DFT results

AlSb (F-43m) by r2SCAN+rVV10 -> highest zone-centre mode frequency (LO/TO splitting included) 336 cm^-1, ωLO(Γ) 336 cm^-1 [measured: zone-centre LO phonon = 340 cm⁻¹ (300 K)]
pyrochlore La2Hf2O7 (Fd-3m) by GGA-PBEsol -> highest zone-centre mode frequency (LO/TO splitting included) 747 cm^-1
1T-PtS2 by r²SCAN -> highest zone-centre mode frequency (LO/TO splitting included) 340 cm^-1
T′-Nd2CuO4 (I4/mmm) by r²SCAN (remark: with HSE06's ε∞) -> highest zone-centre mode frequency (LO/TO splitting included) 623 cm^-1